Simulation summary

Calculations on positive charge carriers (holes) in GeSi3 in P-4m2, no. 115 with PBEsol on HSE06 bands + SOC yield an a-axis drift mobility (300 K) of 1100 cm²/(V s) and a drift mobility along the c axis at room temperature of 1100 cm²/(V s).
Calculations on n-type carriers in Al3GaSb4 in P-43m, no. 215 with PBEsol on HSE06 bands + SOC yield a carrier drift mobility (300 K) of 4500 cm²/(V s), a μw (300 K) of 230 cm²/(V s), a carrier diffusion coefficient at room temperature of 120 cm²/s, a momentum relaxation time at room temperature of 380 fs, a percentage of resistivity due to acoustic-phonon scattering, rounded to the nearest 5 percent of 5 and a conductivity effective mass at room temperature of 0.15 m₀.
Calculations on electrons in rutile MgF2 in P42/mnm with PBEsol on HSE06 bands yield an a-axis drift mobility (300 K) of 48 cm²/(V s) and a drift mobility along the c axis at room temperature of 60 cm²/(V s).
With PBEsol on HSE06 bands, we obtain for positive charge carriers (holes) in tungstenite (WS2) in P6_3/mmc, no. 194 an a-axis drift mobility (300 K) of 820 cm²/(V s) and a drift mobility along the c axis at room temperature of 430 cm²/(V s).
Calculations on holes in zinc-blende InP in F-43m with PBEsol on HSE06 bands + SOC yield a carrier drift mobility (300 K) of 200 cm²/(V s), a μw (300 K) of 170 cm²/(V s), a carrier diffusion coefficient at room temperature of 5.2 cm²/s, a momentum relaxation time at room temperature of 63 fs, a percentage of resistivity due to acoustic-phonon scattering, rounded to the nearest 5 percent of 25 and a conductivity effective mass at room temperature of 0.56 m₀.
Calculations on n-type carriers in ZnCd3Te4 in P-43m, no. 215 with PBEsol on HSE06 bands + SOC yield a carrier drift mobility (300 K) of 1400 cm²/(V s), a μw (300 K) of 46 cm²/(V s), a carrier diffusion coefficient at room temperature of 36 cm²/s, a momentum relaxation time at room temperature of 86 fs, a percentage of resistivity due to acoustic-phonon scattering, rounded to the nearest 5 percent of 0.00 and a conductivity effective mass at room temperature of 0.11 m₀.
Calculations on n-type carriers in TeSe5 in C2, no. 5 with PBEsol on HSE06 bands + SOC (remark: The mobility isn't shown to be converged with the carriers' mesh of wavevectors) yield a carrier drift mobility (300 K) of 360 cm²/(V s), a μw (300 K) of 75 cm²/(V s), a carrier diffusion coefficient at room temperature of 9.3 cm²/s, a momentum relaxation time at room temperature of 47 fs, a conductivity effective mass at room temperature of 0.23 m₀ and a total density-of-states effective mass at room temperature of 0.35 m₀.
With PBEsol on HSE06 bands + SOC, we obtain for positive charge carriers (holes) in Ga8As7P in F-43m, no. 216 a carrier drift mobility (300 K) of 450 cm²/(V s), a μw (300 K) of 220 cm²/(V s), a carrier diffusion coefficient at room temperature of 12 cm²/s, a momentum relaxation time at room temperature of 100 fs, a percentage of resistivity due to acoustic-phonon scattering, rounded to the nearest 5 percent of 20 and a conductivity effective mass at room temperature of 0.40 m₀.